When Si₂H₆(ads) → 2 SiH₃(ads) on Mo(321) with 6.3 preadsorbed Br atoms per nm² (surface cell area 1.11 nm²) is calculated with r2SCAN+rVV10//rev-vdW-DF2 (remark: the same calculation in rev-vdW-DF2 missed its lab check on clean surfaces' barriers; the barrier may be far too high, as the path may not begin at the reactant's lowest pose; the layer rearranges into a higher form than its reference, and a lower one may exist; only an estimate, as no saddle converged), the ETS − E(gas-phase reactant) is -0.44 eV.
When the point defect Ba_Mg in ordered Mg₀.₅Zn₀.₅O in Pmc2₁ (ordered alloy, under the most favorable growth conditions for the defect, Δμ_Ba = -4.66 eV and Δμ_Mg = -4.85 eV relative to the elemental phases) is calculated with r2SCAN with HSE06 band edges (remark: the host itself is unstable; the chemical potentials are unsure; not converged with the cell's size; not checked against measurements), the defect formation energy of the 0 charge state for EF at the valence band edge is 1.43 eV and the midgap formation energy is 1.43 eV.
We ran DFT (PBEsol) on the band of the Ge-Si stretch of SiH2 bonded to Cl and Ge (one mode per cell) at the reacting site after the step SiH2Cl2(g) → SiH2Cl* + Cl* (at two bonded surface atoms (bare Ge and bare Ge)) on otherwise H-saturated Si(110) surface (cell area 1.3 nm²) (remark: the product may have lower forms; less sure, as it couples to atoms that were held) and found that its harmonic vibrational frequency is 330 cm-1.
When the gas-phase ion-pair formation e⁻ + MoO2Cl(NMe2) → MoO2Cl⁻ + NMe2⁺ (rearranged) + e⁻ is calculated with PBE0-D3(BJ)//ωB97X-D3(BJ) (remark: not checked against measurements; a ground state's spin is unsure), the reaction threshold energy from thermochemistry at 0 K is 7.02 eV.
We ran RPBE on r2SCAN geometries on the point defect Ir_Ta in TaC in Fm3̄m (rich limits from the elemental reference phases or the onset of spontaneous vacancy formation, neglecting secondary compound phases) (remark: not checked against measurements) and found that its dissolution energy of Ir from bulk Ir (Ta-rich) is 3.35 eV and its dissolution energy of Ir from bulk Ir (C-rich) is 2.94 eV.
We ran ωB97M-V with measured sublimation enthalpies and rev-vdW-DF2's formation energy of the solid on the heterogeneous reaction TiF₄(gas) + 4 SiCl₄(gas) + 8 H₂(gas) → TiSi₂(solid) + 2 SiF₂(gas) + 16 HCl(gas) (remark: this method missed its lab check) and found that its reaction enthalpy at 298 K is 13.31 eV.
We ran DFT (PBEsol) on rutile TiO2 with 1 Pb for Ti and 2 Ta for Ti in 16 formula units (lowest arrangement found, stress-free, space group P1, the ideal rutile cell's axes a ≤ b) (remark: the same calculation in r2SCAN+rVV10 missed its lab check; the rutile cell can't hold a distortion that may lower it; the cell is polar, so this may be a frozen ferroelectric's response; undoped rutile TiO2 comes out much too soft) and found that its a-axis soft-mode frequency is 65 cm-1, its soft-mode frequency along the b axis is 65 cm-1 and its frequency of the soft mode polarized along c is 46 cm-1.
When the point defect Au_Si in Si₂CN₄ in Aea2 is calculated with DFT (r2SCAN) (remark: the spin is unsure; this charge state isn't settled), the μ_Au in the PAW sphere at defect charge state q = +2 is 0.30 μ_B, the μ_Au in the PAW sphere at defect charge state q = 0 is 0.22 μ_B and the μ_Au in the PAW sphere at defect charge state q = -2 is 0.40 μ_B.
When HCHO/D0_23-ZrAl₃(110) (Al-terminated) is calculated with r2SCAN+rVV10//rev-vdW-DF2 (remark: the same calculation in rev-vdW-DF2 missed its lab check on binding energies), the free energy of adsorption with harmonic vibrational contributions at 200 °C and 10 Pa is -0.70 eV, the free energy of adsorption with harmonic vibrational contributions at 300 °C and 10 Pa is -0.46 eV and the free energy of adsorption with harmonic vibrational contributions at 400 °C and 10 Pa is -0.21 eV.
We ran DFT (PBEsol) on Al₀.₇₅Sc₀.₂₅N in the flat-layer P6_3/mmc-type hexagonal structure (planarity imposed), with Ca on 4.17% and Hf on 4.17% of cation sites (σ = 0, single SQS configuration, Al₃₂Sc₁₂Hf₂Ca₂N₄₈) (remark: not checked against measurements) and found that its unit-cell edge length a is 3.449 angstrom and its lattice parameter c is 4.294 angstrom.
When dissociation of CO from adsorbed Rh(acac)(CO)₂, leaving Rh(acac)(CO)* and CO*, on Rh(211) with 5.6 Al per nm² precovered (1.78 nm² cell, acac: acetylacetonate) is calculated with RPBE//rev-vdW-DF2 (remark: it may split as it lands), the intrinsic activation energy of the surface step, from the adsorbed reactant is 0.40 eV.
We ran TASK on r2SCAN geometries on β-phase Ga₂O₃ (C2/m) doped on Ga sites to La/(La + Ga) = 1.67 at.% (6.3×10²⁰ La atoms/cm³) (periodic supercell, dopant charge state q = 0, site next to 6 O, undoped r2SCAN cell parameters, SOC not included) (remark: not checked against measurements) and found that its host-core-aligned shift of the valence band maximum (VBM) with doping is 0.000 eV, its unfolded spectral weight of the valence band maximum is 95 %, its atom-projected weight of La at the valence band edge EV is 0.3 %, its change in CBM energy due to doping, with the host atom cores as reference is 0.065 eV, its spectral weight PKm(k) of the conduction band edge state is 96 % and its atom-projected weight of La at the conduction band edge EC is 0.2 %.
When an In atom (neighbours O at 2.00, 2.03, 2.04 and 2.16 Å; nearest metal Ga at 3.07 Å; 2.23 Å from the defect) at an O vacancy (charge +2; the missing O was bonded to 4 In; nearest metals In at 2.2 Å, In at 2.5 Å, In at 2.6 Å, In at 2.7 Å and In at 3.1 Å) in amorphous In-Ga-Zn oxide (In:Ga:Zn = 3:1:1) is calculated with r2SCAN ΔSCF (remark: not checked against measurements; a learned potential made the glass; without the cell's charged background, about 0.2 eV higher per unit of positive charge), the indium 3d core-level binding energy minus its mean value in the film without defects is 0.65 eV.
When thermal ALD of CuAl on Al/Cu-terminated η2-CuAl(001) (axes b < c < a) from Cu(hfac)2, then Al(N(CH3)2)3, then H2 (doses: 10 Pa for 2 s then 100 Pa for 10 s then 100 Pa for 10 s, with 5 s purges, hfac: hexafluoroacetylacetonate) is calculated with a mean-field microkinetic model on optB88-vdW//rev-vdW-DF2 (worse than guessing on published processes) (remark: this model missed its lab check; the precursor already loosens a ligand as it lands; the model has no sink for the precursor's carbon, so any that stays limits growth; saturation is unsure, as dense layers rebuild the surface; no growth of CuAl, with solid Al2O3 favoured; that may be false, as this functional puts deposition too far uphill; the co-reactant alone keeps depositing its own metal; not yet steady), the net areal density of Al atoms added per cycle at 400 °C is 0.012 atoms/nm² and the net areal density of Cu atoms added per cycle at 400 °C is 0.0066 atoms/nm².
We ran hybrid DFT (HSE06) on ZrPtGa in P6̄2m (remark: not checked against measurements; the lattice has imaginary phonons at 295 K in one or more functionals) and found that its ρ₀λ product along a (constant mean free path approximation) is 548 ×10⁻¹⁶ Ω m², its c-axis ρ₀λ figure of merit in the constant-mean-free-path approximation is 9.62 ×10⁻¹⁶ Ω m² and its ρλ averaged over directions at constant λ is 27.9 ×10⁻¹⁶ Ω m².
When the point defect Rh_Al in ordered AlSb₀.₇₅As₀.₂₅ in P4̄3m (alloy with ordered site occupancies) is calculated with hybrid DFT (HSE06) (remark: spin-orbit coupling matters here, and is left out; less sure for a partly filled d or f shell; a lower state may be missing), the charge-state transition level (1+/0) referenced to the VBM is 0.31 eV, the charge-state transition level (1+/0) under the CBM is 1.11 eV, the charge-state transition level (0/1-) referenced to the VBM is 0.93 eV and the charge-state transition level (0/1-) under the CBM is 0.50 eV.